DFT results

PET-OMAD-S (machine-learned potential) run on B2 LiMg finished: shear modulus (Hill average) = 15.37 GPa, Young's modulus (Hill average) = 38.32 GPa, Poisson's ratio (Hill average) = 0.247, longitudinal speed of sound in a polycrystal = 5.906 km/s, transverse speed of sound in a polycrystal = 3.425 km/s, elastic Debye temperature = 418.3 K
revPBE run on Ni in Fm-3m, (111) surface, 4.0 Å film (remark: doubtful: it includes the strain energy of another functional's geometry) finished: surface energy = 1.65 J/m²; vs experimental value: Ni (Fm-3m): mean surface energy = 1.94 J/m² (at melting point, in vacuum, zero creep)